* CaLu1.25Al0.75O4 (Pnma), random-alloy phase: HSE calculated band gap with spin-orbit coupling 5.35 eV, calculated gap bowing 1.61 eV, bowing with spin-orbit coupling 1.74 eV
* Cu2CdSiSe2.5S1.5 (Pmn21), random alloy: HSE calculated band gap with spin-orbit coupling 1.81 eV, calculated gap bowing 0.18 eV